Calculated properties

crystal & space group & system & functional & remark & result & lab value \\
\hline
CuCoRhF₆ & No. 7 & - & r2SCAN+U & - & Cu 3d projected DOS at the Fermi level (states/eV per Cu atom) 2.44; Co 3d projected DOS at the Fermi level (states/eV per Co atom) 0.029; Rh 4d projected DOS at the Fermi level (states/eV per Rh atom) 0.45; F 2p projected DOS at the Fermi level (states/eV per F atom) 0.087 & - \\
MoFe₂B₄ & No. 71 & - & r²SCAN & - & magnetic moment per atom 0.00 μB/atom & - \\
La2Be2SiO7 & P-421m & - & r²SCAN & - & electron effective mass in the ab plane 10 m₀; effective mass of electrons along the crystallographic c axis 7.9 m₀ & - \\
SrCdSbBr & No. 166 & - & r2SCAN+rVV10 & - & V/N 31.8 Å³ per atom & - \\
BaPd₃Zn₂ & No. 191 & - & r²SCAN & - & single-crystal elastic constant C11 150 GPa; single-crystal elastic constant C12 58.8 GPa; single-crystal elastic constant C13 71.4 GPa; single-crystal elastic constant C33 180 GPa; single-crystal elastic constant C44 42.5 GPa & - \\
K4Y3ScO8 & R-3m & - & r²SCAN & - & O 2p electron count per atom (filled states) 5.1; centroid of the occupied O 2p PDOS (E_VBM = 0) -1.12 eV & - \\
AgCu₅F₁₂ & No. 2 & - & r²SCAN & - & electron effective mass 17.00 m₀ & - \\
Mo₁₂CoSi₃ & No. 47 & - & r²SCAN & - & ⟨V_Bader⟩(Mo) 14.7 Å3; ⟨V_Bader⟩(Co) 12.6 Å3; ⟨V_Bader⟩(Si) 14.6 Å3 & - \\
LaGe₃N₅ & No. 19 & - & r²SCAN & - & electron density-of-states effective mass 0.31 m₀; N_C (300 K) 4.3e+18 per cm³; energy separation to the next conduction band 0.72 eV; hole mass 1.9 m₀; m*_DOS,h 1.8 m₀; valence band effective density of states N_v at 300 K 6.2e+19 per cm³ & - \\
Sc2Cu4Ga3Al & P-4m2 & - & r²SCAN & - & Drude plasma energy ħΩ_p 5.82 eV; root-mean-square Fermi velocity 6.49 ×10⁵ m/s; resistivity–mean free path product (ρλ) 9.85 ×10⁻¹⁶ Ω m²; minimum plasma frequency 5.40 eV; max. plasma freq. 6.02 eV; product of resistivity and electron mean free path along the most favourable axis 8.98 ×10⁻¹⁶ Ω m² & - \\
Sr₃FeSn₂O₉ & No. 164 & - & r2SCAN+U & - & ⟨V_Bader⟩(Sr) 16.2 Å3; ⟨V_Bader⟩(Fe) 6.8 Å3; ⟨V_Bader⟩(Sn) 9.1 Å3; ⟨V_Bader⟩(O) 13.1 Å3 & - \\
VRhAs & No. 189 & - & r²SCAN & - & mean Bader charge on vanadium atoms 1.17 e; mean Bader charge on rhodium atoms -0.56 e; mean Bader charge on arsenic atoms -0.61 e & - \\
LaIr₂Si₄ & No. 62 & - & r²SCAN & - & real dielectric function ε_1(633 nm) 13; imaginary part of the dielectric function at 633 nm 15 & - \\
VCrC & No. 14 & - & r²SCAN & - & single-crystal elastic constant C46 5.4 GPa & - \\
YPt₂O₄ & No. 88 & - & r²SCAN & - & real dielectric function ε_1(633 nm) 2.2; imaginary part of the dielectric function at 633 nm 1.8 & - \\
CoNi & No. 12 & - & r²SCAN & - & ρλ figure of merit along the worst transport axis 8.49 ×10⁻¹⁶ Ω m²; transport spin polarization 60 % & - \\
zirconium & No. 194 & - & r²SCAN & metallic, and in good metals electrons carry most of the heat & Pugh's ductility index (B/G) 3.22; v_l 4.44 km s⁻¹; transverse sound velocity 2.08 km s⁻¹; mean sound speed 2.34 km s⁻¹; Debye temp. 243 K; minimum lattice contribution to the thermal conductivity 0.58 W m⁻¹ K⁻¹ & Zr (hexagonal, P63/mmc): longitudinal speed of sound 4650 m/s, or 4.65 km/s (298 K), transverse speed of sound 2250 m/s (298 K); Zr (phase not stated): Debye temperature 291 K (calorimetric, from low-temperature heat capacity) \\
NaTiIO6 & P-31c & - & r²SCAN & - & NN I–O separation 1.88 Å; NN Ti–O separation 1.97 Å; NN Na–O separation 2.45 Å & - \\
Cs₃HIF & No. 11 & - & r2SCAN+rVV10 & - & enthalpy of formation -1.64 eV atom⁻¹ & - \\
Fe6Pd12N & R-3m & - & r²SCAN & - & Fe 3d electron count per atom (filled states) 6.4; Fe 3d-band center vs. E_F (occupied states) -3.80 eV; Pd 4d electron count per atom (filled states) 9.3; Pd 4d-band center vs. E_F (occupied states) -3.03 eV; N 2p electron count per atom (filled states) 4.5; N 2p-band center vs. E_F (occupied states) -5.35 eV & - \\
LaY2Pt2AgIn3 & Amm2 & - & r²SCAN & metallic, and in good metals electrons carry most of the heat & Pugh's ductility index (B/G) 2.35; v_l 3.93 km s⁻¹; transverse sound velocity 2.05 km s⁻¹; mean sound speed 2.29 km s⁻¹; Debye temp. 240 K; minimum lattice contribution to the thermal conductivity 0.55 W m⁻¹ K⁻¹ & - \\
TlFeCl3 & C2/c & - & r2SCAN+U+rVV10 shifted to the HSE06 gap & - & refractive index in the long-wavelength limit 2.00; clamped-ion dielectric permittivity ε(∞) 3.99; index of refraction at 589 nm 2.05; zero-frequency electronic birefringence Δn(0) 0.028; birefringence at a wavelength of 589 nm 0.032; ν_d 25 & - \\
U₂RuGa₈ & No. 123 & - & r²SCAN & - & single-crystal elastic constant C11 193 GPa; single-crystal elastic constant C12 43.7 GPa; single-crystal elastic constant C13 63.3 GPa; single-crystal elastic constant C33 178 GPa; single-crystal elastic constant C44 73.9 GPa; single-crystal elastic constant C66 59.7 GPa & - \\
Ta₄Nb₃Rh & No. 123 & - & r²SCAN & - & N(E_F) 1.00 per eV per atom & - \\
BiCuO₃ & No. 14 & - & r²SCAN & - & splitting of the top two valence bands 0.23 eV & - \\
Ca₂ZnSb & No. 38 & - & r2SCAN+rVV10 & - & Drude plasma energy ħΩ_p 2.59 eV; root-mean-square Fermi velocity 5.36 ×10⁵ m/s; resistivity–mean free path product (ρλ) 40.9 ×10⁻¹⁶ Ω m²; minimum plasma frequency 1.01 eV; max. plasma freq. 4.23 eV; product of resistivity and electron mean free path along the most favourable axis 16.1 ×10⁻¹⁶ Ω m² & - \\
CrPaO4 & Pbcn & - & r2SCAN+U & - & electron effective mass along [100] 21 m₀; effective mass of electrons along the crystallographic c axis 43 m₀ & - \\
PtTi₃S₈ & No. 166 & - & r2SCAN+rVV10 shifted to the HSE06 gap & - & refractive index in the long-wavelength limit 3.85; clamped-ion dielectric permittivity ε(∞) 14.8; index of refraction at 589 nm 2.72; zero-frequency electronic birefringence Δn(0) 1.297; birefringence at a wavelength of 589 nm 0.393; energy at which direct absorption first reaches 1 per micrometre 0.79 eV & - \\
La₃NiIr₂Sn₃ & No. 189 & - & r²SCAN & - & N(E_F) 0.43 per eV per atom & - \\
stibnite antimony sulfide & No. 62 & 121Sb nuclear gamma resonance (NGR) spectrum & r2SCAN+rVV10 & - & mean IS (vs. InSb) -6.17 mm/s & - \\
WMo₃Te₂S₆ & No. 187 & - & HSE06 & - & calculated energy gap including spin-orbit interaction 0.00 eV & - \\
Ti₁₂NbSn₃ & No. 47 & - & r²SCAN & - & Ti 3d electron count per atom (filled states) 2.9; Ti 3d-band center vs. E_F (occupied states) -1.19 eV; Nb 4d electron count per atom (filled states) 4.5; Nb 4d-band center vs. E_F (occupied states) -1.43 eV; Sn 5s electron count per atom (filled states) 1.4; Sn 5s-band center vs. E_F (occupied states) -8.27 eV & - \\